[rev-vdW-DF2] reaction Ru(acac)* + H* → Ru* + Hacac* on Ru(10-11), Hacac: acetylacetone (enol), acac: acetylacetonate (remark: close to its periodic image, so may depend on the cell's size; the saddle is only one stage's, and another may be higher; DFT didn't follow the whole path): Ru-O distance in the transition state (breaking bond) = 2.19 Å, O-H distance in the transition state (forming bond) = 1.30 Å, magnitude of the transition state's imaginary frequency (rigid slab) = 1291 cm-1, net Bader charge on the adsorbate in the transition state = -0.67 e, zero-point correction to the forward barrier = -0.07 eV